Simulation summary

| Crystal | Symmetry | Method | Remark | Result |
|---|---|---|---|---|
| cubic Cs2RbIrO6 | Fm-3m | DFT (r2SCAN) | doubtful | orientationally averaged effective hole mass (harmonic average) 6.162 mₑ |
| InAg | P63/mmc | r2SCAN+rVV10 | - | formation energy from the elements 0.0 eV/atom |
| NaKZnS2 | P3m1 | DFT (r2SCAN) | - | calculated VBM–CBM gap 0.8 eV |
| triclinic CuGeF6 | P-1 | DFT (LDA) | doubtful: it includes the strain energy of another functional's geometry | formation energy from the elements -2.2 eV/atom |